Calculated properties

With vdW-DF-cx, we obtain for Co$_{2}$ZnO$_{3}$ [C2/m] (spin polarization neglected) a density of states within about 0.4 eV of the Fermi level of 1.093 states/eV per atom and an energy relative to the ferromagnetic start of 303.2 meV per Co atom.

Calculations on EuTiO$_{2}$S [P4/mmm] with DFT-PBEsol yield a theoretical band gap of 0.00 eV.

Calculations on CdHg$_{2}$S$_{3}$ [Cm] with PET-OMAD-S (machine-learned potential) yield an energy of formation of -0.33 eV per atom.

Calculations on Rb$_{2}$O$_{6}$IBr [Cm] with DFT-PBEsol yield a mean electron mass of 0.54 electron masses.

Calculations on HfZrS$_{4}$ [P-3m1] (ε_[1-100] = -4.5%, uniaxial) with DFT (LDA) yield a hole mass (harmonic mean over directions) of 0.319 m_e.

Calculations on Ba3HfZr2O9 [P4/mmm] with DFT-PBE yield a density of 6.732 g/cm³, a mean distance to the nearest neighbour of 2.283 Å, a lattice constant a of 4.224 Å, a lattice constant c of 12.68 Å and a mean distance from the Zr site to its 5 nearest neighbours of 2.114 Å.

With rev-vdW-DF2, we obtain for IrNiSi$_{4}$ [R-3m] (at 2.5 GPa) a density of states within about 0.2 eV of the Fermi level of 0.223 states/eV per atom.

With DFT-PBE, we obtain for Ta$_{2}$Nb$_{4}$C$_{3}$ [C2/m] (ordered, space group C2/m, 39% unlike pairs) (remark: doubtful: it includes the strain energy of another functional's geometry) an energy relative to the C2/m order with 50% unlike pairs of 0.819 meV/atom.

Calculations on Ca$_{2}$ZrTiO$_{6}$ [P4/mmm] (using the Sr$_{2}$ZrTiO$_{6}$ cell parameters) with rigid-ion Morse (force field) yield an elastic constant C44 of 78.83 GPa.

With MACE-MPA-0 (machine-learned potential), we obtain for Si$_{3}$GeO$_{8}$ [C2] an energy of formation of -2.68 eV per atom.

Calculations on Zn$_{2}$InAl$_{3}$O$_{8}$ [R-3m] with PBE+D3(BJ) yield a mean electron mass of 0.30 electron masses.

With rigid-ion Morse (force field), we obtain for cubic barium stannate (initial symmetry P4mm) a bulk modulus of 154 GPa. In the lab, it shows a bulk modulus of 146 GPa (cubic, ceramic).

With GW (G0W0 from PBE), we obtain for La$_{2}$YScO$_{6}$ [Amm2] a theoretical smallest direct gap of 5.274 eV.

Calculations on Hf4C3N [R-3m] with DFT-r2SCAN (remark: doubtful: it includes the strain energy of another functional's geometry) yield an energy of formation of -1.44 eV per atom.

With DFT-r2SCAN, we obtain for Ti$_{3}$Ru$_{2}$Al$_{3}$ [Pmm2] (remark: doubtful: it includes the strain energy of another functional's geometry) an energy of formation of -0.54 eV per atom.

With DFT-r2SCAN, we obtain for Ga$_{3}$AlSb$_{2}$As$_{2}$ [Pmm2] (+3% (100) biaxial strain) an energy relative to the unstrained cell of 18.58 meV/atom and a mean in-plane stress, positive in tension of 3.778 GPa.

With DFT (LDA), we obtain for Ba2ZrTiO6 [P4/mmm] (+4.5% uniaxial strain along [001]) a volume of 13.6 Å³ per atom.

Calculations on PtNi$_{2}$Si$_{6}$ [P-3m1] with DFT-PBE yield a volume of 14.6 Å³ per atom.

With DFT-PBE, we obtain for CoPd$_{3}$Cu$_{2}$Sn$_{6}$ [P-3m1] a volume of 20.1 Å³ per atom.

Calculations on TiMoCSn [Pmm2] with DFT-PBEsol yield an energy of formation of 0.75 eV per atom.

With LAK, we obtain for Co$_{8}$Ge$_{5}$Si$_{3}$ [R3] (at 3 GPa) a theoretical band gap of 0.00 eV.

With AM05, we obtain for Ta5Mo3 [R32] a volume of 17.0 Å³ per atom.

Calculations on CrVSe$_{2}$Te$_{2}$ [P-6m2] (-3% (0001) biaxial strain) with rev-vdW-DF2 yield a net moment of 0.15 μB per atom.

Calculations on MgZnSi$_{2}$O$_{6}$ [Cm] (+1.5% equibiaxial strain in (100), other strain components zero) with rigid-ion Morse (force field) yield an energy relative to the unstrained cell of 5.879 meV/atom and a mean in-plane stress, positive in tension of 5.988 GPa.